Calculated properties

Nb (Im-3m), Ru solute substituting for Nb at the edge dislocation with Burgers vector 1/2⟨111⟩, slip vector 1/2⟨111⟩ on (110), line sense along ⟨112⟩, one defect per 8.0 Å of dislocation length by PBEsol => shortest bond length of Ru at the dislocation core 2.48 Å, net charge of Ru at the dislocation core from Löwdin population analysis 0.14 e, distance from the dislocation core center to the most stable site 1.1 Å, excess Voronoi volume of its most stable site in the clean dislocation core -3.5 %